## orthorhombic Sc2Co5B4 in No. 69
DFT-r2SCAN results
absorption of a small sphere in water (400 to 700 nm): 17 μm²/μm³
absorption of a small sphere in water (700 to 1350 nm): 4.7 μm²/μm³